Co$_2$MgS$_4$ in Fd-3m by DFT (LDA) => V/N 15.8 Å³ per atom
γ′-Co$_3$Al by PET-OMat-S (machine-learned potential) => V/N 11.4 Å³ per atom
ordered In$_{0.5}$Al$_{0.5}$P$_{0.5}$As$_{0.5}$ in Pm by SevenNet-l3i5 (machine-learned potential) => V/N 24.9 Å³ per atom
ordered Sn$_{0.75}$Ge$_{0.25}$S$_{1.75}$Se$_{0.25}$ in P3m1 by PBE+D3(BJ) => V/N 22.0 Å³ per atom